NiRh2Al5 in Pmm2
functional: DFT-PBE
remark: doubtful: it includes the strain energy of another functional's geometry
heat of formation: -0.57 eV atom⁻¹

IrBiS in Pmn2_1
functional: PET-MAD-S 1.6 (machine-learned potential)
heat of formation: -0.31 eV atom⁻¹

NbWSi4 in Amm2
functional: vdW-DF-cx
heat of formation: -0.21 eV atom⁻¹

W3C in Pnma
functional: DFT (LDA)
remark: doubtful: it includes the strain energy of another functional's geometry
heat of formation: 0.10 eV atom⁻¹

LaTi2BiO6 in Cm
functional: WC
remark: doubtful: it includes the strain energy of another functional's geometry
heat of formation: -2.70 eV atom⁻¹

HFeO2 in C2/c
functional: DFT-PBEsol
heat of formation: -1.20 eV atom⁻¹
experiment: HFeO2 (goethite (α), Pnma): formation enthalpy = -559.3 kJ/mol (298 K)

TaSi4C5 in R3m
functional: PET-OMat-S (machine-learned potential)
heat of formation: -0.11 eV atom⁻¹

Sn4SeTe3 in R-3m
functional: DFT (LDA)
heat of formation: -0.31 eV atom⁻¹

LaScAlN3 in P3m1
functional: DFT-PBE
remark: doubtful: it includes the strain energy of another functional's geometry
heat of formation: -1.15 eV atom⁻¹

ordered Cs0.5Na0.5Au in P4/mmm
functional: PET-OMat-S (machine-learned potential)
heat of formation: -0.27 eV atom⁻¹

Fe3Ni2 in P4/mmm
functional: DFT-PBE
remark: doubtful
heat of formation: -0.03 eV atom⁻¹

TiTaNbCo9 in P4mm
functional: MS2
heat of formation: -0.24 eV atom⁻¹

Ni3Fe in Pmmn
functional: DFT (LDA)
remark: doubtful: it includes the strain energy of another functional's geometry
heat of formation: 0.00 eV atom⁻¹

Hf2Ti2Si3Ge in Pm
functional: DFT-PBEsol
heat of formation: -0.80 eV atom⁻¹

TaNbC in P3m1, P3m1-type order, 33% pairs of dissimilar atoms
functional: DFT-PBE
remark: doubtful: it includes the strain energy of another functional's geometry
heat of formation: -0.61 eV atom⁻¹

NbW3S3Se5 in Cm
functional: RPBE
remark: doubtful: it includes the strain energy of another functional's geometry
heat of formation: -0.59 eV atom⁻¹